Calculated properties

Calculations on polar orthorhombic Hf₀.₅Zr₀.₅O₂ (space group 29) with cation-site Er at 6.25% and compensating O vacancies on 1.56% of the O sublattice ((111)-oriented film at -2% epitaxial strain, biaxial, one Hf₁₅Zr₁₅Er₂O₆₃ special quasirandom structure, uniform switching through the Pbcm phase, oxygen ions passing through the cation planes) with r2SCAN+rVV10 (remark: 4f levels left out) yield a volume per cation site at the transition state of 32.53 Å³ and a calculated E_gap (at the transition state) of 3.8 eV. With r2SCAN+rVV10, we obtain for layered hexagonal (held flat) Al0.75Sc0.25N with Ca on 8.33% of the cation sites and Ti on 8.33% of the cation sites (stress-free, one quasi-random Al28Sc12Ti4Ca4N48 cell) a volume per cation of 22.50 Å³ and an axial ratio of 1.249. Calculations on In-substituted wurtzite GaN (8.33% cation-site substitution) (ε = 0% (biaxial), (0001) film, Ga₄₄In₄N₄₈ SQS supercell, collective wurtzite-to-wurtzite inversion via the layered-hexagonal geometry) with r2SCAN+rVV10 yield a volume per cation site at the transition state of 22.77 Å³, a c/a ratio in the transition-state geometry of 1.595 and a calculated E_gap (at the transition state) of 2.2 eV. With r2SCAN+rVV10, we obtain for wurtzite Al0.75Sc0.25N with Mg on 2.08% of the cation sites and Si on 2.08% of the cation sites (stress-free, one quasi-random Al34Sc12SiMgN48 cell, lowest unconstrained path found for polarization reversal in 48 formula units) a volume per cation site at the transition state of 22.78 Å³, a c/a ratio in the transition-state geometry of 1.550 and a calculated E_gap (at the transition state) of 3.4 eV. Calculations on tetragonal HfO₂:Sc,W (P42/nmc, 12.5% Sc and 6.25% W relative to all cations) (σ = 0, single SQS configuration, Hf₂₆Sc₄W₂O₆₄) with r2SCAN+rVV10 (remark: the tetragonal cell is distorted, and is tetragonal only on average) yield a volume per cation of 33.00 Å³. With r2SCAN+rVV10, we obtain for polar orthorhombic ZrO₂ (space group 29) with cation-site Er at 6.25% and compensating O vacancies on 1.56% of the O sublattice ((001)-oriented film at 0% epitaxial strain, biaxial, one Zr₃₀Er₂O₆₃ special quasirandom structure, uniform switching through the Pbcm phase, oxygen ions passing through the cation planes) (remark: 4f levels left out) a volume per cation site at the transition state of 33.43 Å³ and a calculated E_gap (at the transition state) of 3.6 eV. With r2SCAN+rVV10, we obtain for polar o-HfO₂ with 6.25% of the cations replaced by Ti ((001)-oriented film at +2% epitaxial strain, biaxial, one Hf₃₀Ti₂O₆₄ special quasirandom structure, uniform switching through the Pbcm phase, oxygen ions passing through the cation planes) a volume per cation site at the transition state of 32.66 Å³ and a calculated E_gap (at the transition state) of 3.2 eV. Calculations on antipolar orthorhombic (Pbca) Hf0.75Zr0.25O2 with Ge on 3.12% of the cation sites (stress-free, one quasi-random Hf23Zr8GeO64 cell) with r2SCAN+rVV10 yield a volume per cation of 32.90 Å³. With r2SCAN+rVV10, we obtain for wurtzite Al0.75Sc0.25N with Zn on 8.33% of the cation sites and Hf on 8.33% of the cation sites (stress-free, one quasi-random Al28Sc12Hf4Zn4N48 cell, lowest unconstrained path found for polarization reversal in 48 formula units) a volume per cation site at the transition state of 23.60 Å³, a c/a ratio in the transition-state geometry of 1.510 and a calculated E_gap (at the transition state) of 2.5 eV. With r2SCAN+rVV10, we obtain for La-substituted ZnO in the rocksalt structure (cation-site occupancy: 8.33% La, 4.17% compensating vacancies) (σ = 0, single SQS configuration, Zn₄₂La₄O₄₈) a volume per cation of 20.71 Å³. With r2SCAN+rVV10, we obtain for wurtzite Al0.67Sc0.33N with As on 4.17% of the anion sites (stress-free, one quasi-random Al32Sc16N46As2 cell, lowest unconstrained path found for polarization reversal in 48 formula units) a volume per cation site at the transition state of 24.26 Å³, a c/a ratio in the transition-state geometry of 1.569 and a calculated E_gap (at the transition state) of 2.5 eV. Calculations on polar orthorhombic ZrO₂ (space group 29) with cation-site Sr at 6.25% and compensating O vacancies on 3.12% of the O sublattice ((001)-oriented film at +2% epitaxial strain, biaxial, one Zr₃₀Sr₂O₆₂ special quasirandom structure, uniform switching through the Pbcm phase, oxygen ions passing through the cation planes) with r2SCAN+rVV10 yield a volume per cation site at the transition state of 34.46 Å³ and a calculated E_gap (at the transition state) of 3.6 eV. With r2SCAN+rVV10, we obtain for cation–anion codoped Pca2₁ Hf₀.₅Zr₀.₅O₂ (La on 6.25% of cation sites, H on 3.12% of anion sites) (no applied stress, one quasirandom Hf₁₅Zr₁₅La₂O₆₂H₂ supercell, single-domain homogeneous reversal, Pbcm-mediated, O crossing from one side of the cation planes to the other) a volume per cation site at the transition state of 33.42 Å³ and a calculated E_gap (at the transition state) of 4.6 eV. Calculations on polar orthorhombic Hf₀.₅Zr₀.₅O₂ (space group 29) with cation-site Be at 3.12% and compensating O vacancies on 1.56% of the O sublattice (biaxially strained (0%) (111) film, single Zr₁₆Hf₁₅BeO₆₃ SQS, coherent polarization reversal through the tetragonal structure) with r2SCAN+rVV10 (remark: the tetragonal structure is distorted) yield a volume per cation site at the transition state of 33.51 Å³ and a calculated E_gap (at the transition state) of 4.3 eV. With r2SCAN+rVV10, we obtain for AlN (wurtzite), Zr content 6.25% of cation sites, compensating cation vacancies 2.08% of cation sites (ε = -3% (biaxial), (0001) film, Al₄₄Zr₃N₄₈ SQS supercell, collective wurtzite-to-wurtzite inversion via the layered-hexagonal geometry) a volume per cation site at the transition state of 18.83 Å³, a c/a ratio in the transition-state geometry of 1.526 and a calculated E_gap (at the transition state) of 2.9 eV. With r2SCAN+rVV10, we obtain for Zn/Hf co-substituted GaN in the layered hexagonal phase, kept flat, with cation-site fractions of 16.7% and 16.7%, respectively (epitaxially strained to the (0001) plane of the wurtzite phase at 0% biaxial strain, single Ga₃₂Zn₈Hf₈N₄₈ SQS) a volume per cation of 22.96 Å³, an axial ratio of 1.532 and an average in-plane stress (positive = tensile, negative = compressive) of -16.9 GPa. Calculations on polar orthorhombic (Pca21) ZrO2 with Sn on 6.25% of the cation sites ((001) film at -2% biaxial strain, one quasi-random Zr30Sn2O64 cell, uniform polarization reversal with the polar and spacer layers swapping roles) with r2SCAN+rVV10 yield a volume per cation site at the transition state of 33.02 Å³ and a calculated E_gap (at the transition state) of 4.4 eV. With r2SCAN+rVV10, we obtain for wurtzite AlN with Mg on 8.33% of the cation sites and Si on 8.33% of the cation sites ((0001) film at -3% biaxial strain, one quasi-random Al40Mg4Si4N48 cell, lowest unconstrained path found for polarization reversal in 48 formula units) a volume per cation site at the transition state of 20.38 Å³, a c/a ratio in the transition-state geometry of 1.716 and a calculated E_gap (at the transition state) of 4.0 eV. With r2SCAN+rVV10, we obtain for tetragonal Hf₀.₅Zr₀.₅O₂:Sc,W (P42/nmc, 12.5% Sc and 6.25% W relative to all cations) (σ = 0, single SQS configuration, Hf₁₃Zr₁₃Sc₄W₂O₆₄) (remark: the tetragonal cell is distorted, and is tetragonal only on average) a volume per cation of 33.54 Å³. With r2SCAN+rVV10, we obtain for wurtzite GaN co-doped with Be (4.17% of cation sites) and Ti (4.17% of cation sites) (zero stress, single Ga₄₄Be₂Ti₂N₄₈ SQS, lowest-energy unconstrained switching path found, 48 f.u. reversed) a volume per cation site at the transition state of 22.91 Å³, a c/a ratio in the transition-state geometry of 1.642 and a calculated E_gap (at the transition state) of 2.4 eV. Calculations on charge-compensated Sc-doped HfO₂, space group Pbcn (No. 60), 6.25% cation-site doping, 1.56% of O sites vacant (epitaxially strained to the (001) plane of the polar phase at -1% biaxial strain, in its own lowest-energy orientation, single Hf₃₀Sc₂O₆₃ SQS) with r2SCAN+rVV10 yield a volume per cation of 36.17 Å³ and an average in-plane stress (positive = tensile, negative = compressive) of 0.4 GPa. Calculations on antipolar orthorhombic (Pbca) HfO2 with Sr on 6.25% of the cation sites and compensating vacancies on 3.12% of the O sites (clamped to the polar phase's (111) plane at +2% biaxial strain, in its own lowest orientation, one quasi-random Hf30Sr2O62 cell) with r2SCAN+rVV10 yield a volume per cation of 34.34 Å³ and an average in-plane stress (positive = tensile, negative = compressive) of 6.6 GPa. With r2SCAN+rVV10, we obtain for tetragonal (P42/nmc) ZrO2 with N on 1.56% of the anion sites and Cl on 1.56% of the anion sites (stress-free, Zr32O62NCl cell) a volume per cation of 34.27 Å³. Calculations on polar orthorhombic (Pca21) HfO2 with Sc on 12.5% of the cation sites and compensating vacancies on 3.12% of the O sites ((111) film at -2% biaxial strain, one quasi-random Hf28Sc4O62 cell, uniform polarization reversal with the polar and spacer layers swapping roles) with r2SCAN+rVV10 yield a volume per cation site at the transition state of 32.95 Å³ and a calculated E_gap (at the transition state) of 3.6 eV. With r2SCAN+rVV10, we obtain for Mg/Zr co-substituted AlN in the layered hexagonal phase, kept flat, with cation-site fractions of 16.7% and 16.7%, respectively (epitaxially strained to the (0001) plane of the wurtzite phase at +3% biaxial strain, single Al₃₂Mg₈Zr₈N₄₈ SQS) a volume per cation of 21.25 Å³, an axial ratio of 1.317 and an average in-plane stress (positive = tensile, negative = compressive) of -9.0 GPa. Calculations on Ca-substituted wurtzite ZnO (8.33% cation-site substitution) (ε = -1% (biaxial), (0001) film, Zn₄₄Ca₄O₄₈ SQS supercell, collective wurtzite-to-wurtzite inversion via the layered-hexagonal geometry) with r2SCAN+rVV10 yield a volume per cation site at the transition state of 22.68 Å³, a c/a ratio in the transition-state geometry of 1.542 and a calculated E_gap (at the transition state) of 1.6 eV. With r2SCAN+rVV10, we obtain for wurtzite AlN co-doped with Li (4.17% of cation sites) and P (4.17% of cation sites) (zero stress, single Al₄₄Li₂P₂N₄₈ SQS, lowest-energy unconstrained switching path found, 48 f.u. reversed) a volume per cation site at the transition state of 20.96 Å³, a c/a ratio in the transition-state geometry of 1.619 and a calculated E_gap (at the transition state) of 3.4 eV. Calculations on wurtzite GaN with Ca on 16.7% of the cation sites and Si on 16.7% of the cation sites ((0001) film at -2% biaxial strain, one quasi-random Ga32Ca8Si8N48 cell, uniform polarization reversal through the layered hexagonal structure) with r2SCAN+rVV10 yield a volume per cation site at the transition state of 24.97 Å³, a c/a ratio in the transition-state geometry of 1.812 and a calculated E_gap (at the transition state) of 1.0 eV. With r2SCAN+rVV10, we obtain for polar orthorhombic (Pca21) Hf0.5Zr0.5O2 with Zn on 3.12% of the cation sites and compensating vacancies on 1.56% of the O sites ((001) film at 0% biaxial strain, one quasi-random Zr16Hf15ZnO63 cell, uniform polarization reversal with the polar and spacer layers swapping roles) a volume per cation site at the transition state of 33.58 Å³ and a calculated E_gap (at the transition state) of 4.3 eV. With r2SCAN+rVV10, we obtain for Sr-Si codoped zincblende AlN with 12.5% and 12.5% of the cations replaced, respectively (σ = 0, single SQS configuration, Al₃₆Sr₆Si₆N₄₈) a volume per cation of 22.42 Å³. With r2SCAN+rVV10, we obtain for polar orthorhombic (Pca21) Hf0.5Zr0.5O2 with Lu on 6.25% of the cation sites and compensating vacancies on 1.56% of the O sites ((111) film at +2% biaxial strain, one quasi-random Hf15Zr15Lu2O63 cell, lowest unconstrained path found for polarization reversal in 32 formula units) a volume per cation site at the transition state of 34.18 Å³ and a calculated E_gap (at the transition state) of 4.2 eV.